First-principles data

| Crystal | Symmetry | Method | Result |
|---|---|---|---|
| rhombohedral NiPd3As8 | R-3, no. 148 | r2SCAN | unscreened Drude plasma energy 2.19 eV; lowest plasmon frequency 19.83 eV; solar absorptance at zero transmittance 42 %; T_vis of a 10 nm film 13 %; spectral width of the hyperbolic regime 0.00 eV; absorptive part ε2 of the interband dielectric function averaged from 800 to 2500 nm 30 |
| TiVP2 | P-3m1 | r2SCAN | imaginary part of the interband dielectric function at 0.5 eV 48; imaginary part of the interband dielectric function at 0.75 eV 39; imaginary part of the interband dielectric function at 1 eV 35; imaginary part of the interband dielectric function at 1.25 eV 26; imaginary part of the interband dielectric function at 1.5 eV 20; imaginary part of the interband dielectric function at 2 eV 17 |
| NiPtSi | Pnma | r2SCAN | imaginary part of the interband dielectric function at 0.5 eV 93; imaginary part of the interband dielectric function at 0.75 eV 37; imaginary part of the interband dielectric function at 1 eV 27; imaginary part of the interband dielectric function at 1.25 eV 23; imaginary part of the interband dielectric function at 1.5 eV 21; imaginary part of the interband dielectric function at 2 eV 15 |
| W2CoRh5 | Amm2 | r2SCAN | minimum W–Rh interatomic distance 2.64 Å; minimum W–Co interatomic distance 2.65 Å; shortest Rh–Rh distance 2.66 Å |
| Ca3Cu2O4Br2 | I4/mmm | r2SCAN+rVV10 | stiffness matrix element C11 213 GPa; stiffness matrix element C12 87.9 GPa; stiffness matrix element C13 19.7 GPa; stiffness matrix element C33 37.8 GPa; stiffness matrix element C44 24.1 GPa; stiffness matrix element C66 83.2 GPa |
| YScCu2As4 | P4mm | r2SCAN | density of states at the Fermi energy 0.21 per eV per atom |
| monoclinic VP2O7 | P21, no. 4 | HSE06 | maximum magnitude of the atomic-sphere moment μ(V) 0.81 μB |
| triclinic PbMoO3(SeO3) | P-1, no. 2 | HSE06 | calculated band gap 3.1 eV |
| orthorhombic ScZn2Ge2 | Cmcm, no. 63 | r2SCAN | average Bader volume per Sc atom 11.2 Å^3; average Bader volume per Zn atom 14.4 Å^3; average Bader volume per Ge atom 21.3 Å^3 |
| monoclinic InRhCl6 | C2, no. 5 | r2SCAN+rVV10 shifted to the HSE06 gap | E_onset (direct absorption, α = 1/μm) 3.70 eV; calculated absorption edge offset above Eg 0.28 eV; E_onset (direct absorption, α = 10/μm) 3.83 eV; direct optical absorption coefficient α at λ = 589 nm 0.00 per μm; ideal solar conversion efficiency of a 0.5 micron thick PV cell without phonon-assisted absorption 0.6 % |
| orthorhombic Cr(SH)S | Pnma, no. 62 | r2SCAN shifted to the HSE06 gap | refractive index n (λ → ∞) 2.80; high-frequency dielectric constant 7.82; refractive index at a wavelength of 589 nm 3.35; Δn (long-wavelength limit) 0.111; refractive-index anisotropy at 589 nm 0.113; E_onset (direct absorption, α = 1/μm) 1.92 eV |
| cubic Ca6Mg2P | Fm-3m, no. 225 | r2SCAN | spectral position of the reflectivity minimum 540 nm; dip reflectivity R_dip 38 % |